According to DFT (r2SCAN), a (111) slab of type-I clathrate Ba4Si23 has a surface energy of 0.53 J m⁻².
At the DFT (r2SCAN) level, a (110) slab of orthorhombic MoHf3N6 (space group Cmc2_1, no. 36) shows a surface energy of 0.96 J m⁻².
At the r2SCAN+rVV10 level, a (20-1) slab of monoclinic Au2HgSiTeSe3 (space group Cm, no. 8) (remark: may be polar) shows a surface energy of 0.36 J m⁻².
According to DFT (r2SCAN), the (01-1) surface of Ge3Si13 (space group P1) has a surface energy of 1.40 J m⁻².
At the DFT (r2SCAN) level, the (160) surface of ZnGa3ON3 (space group Pmn21) shows a surface energy of 1.75 J m⁻².
According to r2SCAN+rVV10, a (021) slab of monoclinic TlSeS (space group C2, no. 5) has a surface energy of 0.21 J m⁻².
According to DFT (r2SCAN), a (10-11) slab of hexagonal GaVTiN (space group P6_3mc, no. 186) has a surface energy of 1.90 J m⁻².
According to DFT (r2SCAN), a (110) slab of monoclinic Zr8C2N3 (space group C2/m, no. 12) has a surface energy of 2.13 J m⁻².
At the r2SCAN+rVV10 level, the (211) surface of ZnAl2Si (space group P4/mmm) shows a surface energy of 0.87 J m⁻².
According to DFT (r2SCAN), a (100) slab of monoclinic InPd2Te (space group P2_1/c, no. 14) has a surface energy of 0.40 J m⁻².
At the DFT (r2SCAN) level, the (012) surface of AsPO5 (space group P212121) shows a surface energy of 1.18 J m⁻².
At the DFT (r2SCAN) level, a (110) slab of tetragonal Al4RhNi3 (space group P4/mmm, no. 123) (spin polarization neglected) shows a surface energy of 1.81 J m⁻².
According to DFT (r2SCAN), the (01-13) surface of Ba3O2Cl (space group P-3m1) has a surface energy of 0.27 J m⁻².
According to DFT (r2SCAN), a (111) slab of tetragonal Ga7AgBa2 (space group P-4m2, no. 115) has a surface energy of 0.79 J m⁻².
According to r2SCAN+rVV10, a (4-3-11) slab of rhombohedral Au3NiLa3 (space group R-3, no. 148) (spin polarization neglected) has a surface energy of 1.03 J m⁻².
According to DFT (r2SCAN), a (11-20) slab of AlB2-type USi2 has a surface energy of 1.16 J m⁻².
At the DFT (r2SCAN) level, the (010) surface of FeNiAl5 (space group Cmcm) (no spin) shows a surface energy of 1.69 J m⁻².
At the DFT (r2SCAN) level, a (130) slab of orthorhombic YSiH (space group Cmcm, no. 63) shows a surface energy of 1.02 J m⁻².
At the DFT (r2SCAN) level, a (100) slab of cubic Ti7AlN8 (space group Fm-3m, no. 225) shows a surface energy of 1.50 J m⁻².
According to DFT (r2SCAN), a (10-1) slab of triclinic Mo2GaLiO8 (space group P-1, no. 2) has a surface energy of 0.30 J m⁻².
At the DFT (r2SCAN) level, a (11-20) slab of rhombohedral IrCdSr3O6 (space group R-3c, no. 167) shows a surface energy of 0.96 J m⁻².
At the DFT (r2SCAN) level, a (211) slab of cubic CuCo3N (space group Pm-3m, no. 221) shows a surface energy of 2.11 J m⁻².
According to DFT (r2SCAN), a (113) slab of tetragonal Al7Sr2Ge (space group P4mm, no. 99) has a surface energy of 0.78 J m⁻².
At the r2SCAN+rVV10 level, a (20-1) slab of monoclinic TeSe2 (space group C2, no. 5) shows a surface energy of 0.28 J m⁻².
According to r2SCAN+rVV10, the (101) surface of PrGaTe2 (space group P21/m) has a surface energy of 0.60 J m⁻².
At the DFT (r2SCAN) level, a (001) slab of orthorhombic perovskite NbSrO3 shows a surface energy of 1.44 J m⁻².
At the DFT (r2SCAN) level, a (010) slab of orthorhombic Ru5Si3 (space group Pbam, no. 55) shows a surface energy of 2.37 J m⁻².
According to DFT (r2SCAN), a (001) slab of orthorhombic Tl5HgTe2 (space group Pbam, no. 55) (remark: perhaps lowered by a distortion) has a surface energy of 0.23 J m⁻².
According to DFT (r2SCAN), a (0001) slab of hexagonal Zr3MgC2 (space group P6_3/mmc, no. 194) has a surface energy of 1.21 J m⁻².
At the DFT (r2SCAN) level, a (21-31) slab of hexagonal InMgY (space group P-62m, no. 189) shows a surface energy of 1.16 J m⁻².
At the DFT (r2SCAN) level, a (11-20) slab of hexagonal InErO3 shows a surface energy of 1.05 J m⁻².
According to DFT (r2SCAN), the (10-13) surface of LaMg2P2 (space group P-3m1) has a surface energy of 0.83 J m⁻².